Computed values

Task: estimate the HSE06 result for a (0 0 1)-oriented Ir1 Ru5 Ti6 surface (space group No. 71) (19.4 Å thick film).
Answer: theoretical Eg 0.00 eV